{"formula": "Pt4Cu3", "sg": "I4/mmm", "xc": "HSE06 hybrid DFT", "E_f [eV atom⁻¹]": -0.13}